At the r2SCAN+SOC level, TlAgCs2Cl4F2 (I4/mmm, #139) (remark: doubtful: the cell and its end members may not have kept one structure) shows a mixing energy relative to Cs2AgTlF6 and Cs2AgTlCl6 in the Fm-3m structure of 29.39 meV per atom.